compound, space group, system, functional, remark, result
tetragonal Al4 Ir1 Ni2 Rh1, P4/mmm, "(1 1 0) surface plane, d_slab = 6.2 Å", DFT (r2SCAN), doubtful, density of electronic states g(E) within roughly 0.2 eV on either side of the Fermi level 0.469 states/eV per atom
trigonal Cr1 Mo5 N8 W2, P3m1, "P_N defect (site 2 of 8), doped with 3.12% phosphorus", hybrid DFT (HSE06), -, density of electronic states g(E) within roughly 0.4 eV on either side of the Fermi level 0.338 states/eV per atom